Computed values

Calculations on Ca2PO3N (Pnma) with HSE yield a formation energy of -2.5 eV/atom.

With GGA-PBEsol, we obtain for cubic Ti6ZnSb (Pm-3) a formation energy of -0.3 eV/atom.

Calculations on rhombohedral Mg2Cu3Zn (R-3m) with r²SCAN yield a formation energy of -0.2 eV/atom.

Calculations on Ge2Te2S (Cmc21) with r2SCAN+rVV10 yield a formation energy of -0.1 eV/atom.

Calculations on Sb2OS2 (P-1) with HSE06+D3 yield a formation energy of -0.6 eV/atom.

With r²SCAN, we obtain for PrNiBi (F-43m) a formation energy of -0.7 eV/atom.

Calculations on orthorhombic Li7Ba2NiN4 (Imm2) with r²SCAN yield a formation energy of -0.5 eV/atom.

Calculations on rhombohedral LiMnI3 (R-3) with r2SCAN+U+rVV10 yield a formation energy of -1.0 eV/atom.

With r²SCAN, we obtain for cotunnite-type BaCl2 a formation energy of -2.9 eV/atom. In the lab, it shows a formation enthalpy of -855 kJ/mol (298 K).

With r2SCAN+rVV10, we obtain for tetragonal AgCdGaTe3 (I-42d) a formation energy of -0.4 eV/atom.

Calculations on Sc16AlGe15O56 (R-3m) with r²SCAN yield a formation energy of -2.8 eV/atom.

With r²SCAN, we obtain for tetragonal Y5SnTe4 (I4/m) a formation energy of -1.5 eV/atom.

With HSE06+D3, we obtain for rhombohedral ordered GeTe0.5Se0.5 (R-3m) a formation energy of -0.1 eV/atom.

With r²SCAN, we obtain for HfMoMn (Imma) a formation energy of -0.1 eV/atom.

Calculations on Ba15PbO4F24 (Cm) with PBE0 yield a formation energy of -3.7 eV/atom.

With r2SCAN+rVV10, we obtain for trigonal Sn2Sb2Te4S (P-3m1) a formation energy of -0.2 eV/atom.